DFT results

1. crystalline Ag deposited on amorphous HfO2, interfacial oxygen 7 nm⁻²: r2SCAN with HSE06 band edges (remark: a learned potential made the glass; doubtful) EF − Ev at the interface 1.60 eV
2. ZrGe2(010) [Cmcm] deposited on InS(010) [Pnnm]: r2SCAN+rVV10 (remark: this method failed a lab check: work of separation) W_sep 2.11 J m⁻²
3. GeS/HfS2 bilayer: r2SCAN+rVV10 with HSE06 band edges (remark: this method failed a lab check: barrier for holes) valence band step from GeS to HfS2 -1.225 eV
4. HfO2(001) [Pbca] deposited on Ba2OTe(001) [P4/nmm]: r2SCAN+rVV10 W_sep 0.59 J m⁻², d_min (film–substrate) 2.76 angstrom, dipole-induced potential shift at the interface 0.83 eV
5. WSi2 on Ga2AsP(001): r2SCAN with HSE06 band edges (remark: this method failed a lab check: a barrier's change between two contacts on one III–V crystal; this method failed a lab check: a barrier's change between two nitrides or other such compounds on Si or Ge) Ec − EF at the interface 1.19 eV, EF − Ev at the interface 0.62 eV
6. C49-TiSi2(010)/Si0.5Ge0.5(001) contact with Er replacing Ti at the interface, incorporated dose: 1.62x10^14 at/cm2: HSE06 (remark: an idealized interface; the same calculation in r2SCAN failed its lab check) E_interface − E_bulk(C49-TiSi2) of the dopant -1.10 eV
7. MnGa(001) [P4/mmm] deposited on CoAl2O4(100) [Fd-3m]: r2SCAN+rVV10 d_min (film–substrate) 2.01 angstrom
8. SnO(001) [P4/nmm] deposited on YOF(0001) [R-3m]: r2SCAN+rVV10 W_sep 0.23 J m⁻², d_min (film–substrate) 3.17 angstrom, dipole-induced potential shift at the interface 0.11 eV